Rh2O3(II)-type Fe2O3, (100) surface, O-terminated, with Fe beneath, from the bulk band edges; HSE06; CBM depth below vacuum: 3.68 eV; vs observed: Fe2O3 (α, R-3c): electron affinity = 4.5 eV
Ag2SnTeSe2 [Cmc2_1], (110) surface, AgSnTeSe-terminated, with Ag beneath, from the bulk band edges; HSE06; CBM depth below vacuum: 4.84 eV
ThRhSb [F-43m], (111) surface, Sb-terminated, with Rh beneath, from the bulk band edges; HSE06; CBM depth below vacuum: 4.20 eV
NiGeO3 [R-3], (10-14) surface, O-terminated, with 2 O beneath, from the bulk band edges; r2SCAN+U; CBM depth below vacuum: 4.02 eV
HgP2 [R3m], (0001) surface, ending in Hg over P, from the bulk band edges; r2SCAN+rVV10; CBM depth below vacuum: 4.29 eV
CaZrTeO6 [P-31c], (10-12) surface, O-terminated, with O, O and O beneath, from the bulk band edges; HSE06; CBM depth below vacuum: 3.53 eV
MoF3 [R-3c], (0001) surface, terminated by half a plane of F, with Mo beneath, from the bulk band edges; r2SCAN+U; CBM depth below vacuum: 3.54 eV
GaMo4Te4Se4 [F-43m], (311) surface, TeSe-terminated, with Ga beneath, from the bulk band edges; r2SCAN; CBM depth below vacuum: 4.85 eV